Computed values

Formula & System & Method & Lowest sum of Hirshfeld atomic charges over one SiH$_2$ group [e] & Most positive SiH$_2$ group charge (Hirshfeld) [e] & Minimum Hirshfeld spin population of an individual SiH$_2$ moiety & Highest Hirshfeld spin population on one SiH$_2$ group \\
\hline
gaseous c-Si6H12⁺ & doublet, cation of: cyclohexasilane & ωB97X-D3(BJ) & 0.10 & 0.25 & 0.01 & 0.34 \\